Computed values

ordered In0.5Al0.5BN2 [Pm] by GGA-PBEsol => effective mass of electrons 0.37 mₑ
TiK2TeO6 [Fm-3m] by GGA-PBEsol => effective mass of electrons 0.43 mₑ
AuLuSrS3 [Cmcm] by r2SCAN meta-GGA (remark: doubtful) => effective mass of electrons 0.31 mₑ
RbHBrI [Pm] by r2SCAN meta-GGA => effective mass of electrons 0.39 mₑ